bare α-Al2O3(0001), surface Al atom (bonded to 3 O, and to N of the adsorbate; 0.3 Å above the adsorbate-free surface's top heavy atom; one of 3 alike) beside intact adsorbed Zr(NMe2)4, coverage 0.73 per nm²; r²SCAN on r²SCAN+rVV10 geometries; Bader effective charge of aluminum in the ground state 2.46 e; Bader atomic charge q(Al) in the core-hole final state, hole charge counted 2.92 e; range (max − min) of Al 2p3/2 shifts over like atoms in the initial-state approximation 0.06 eV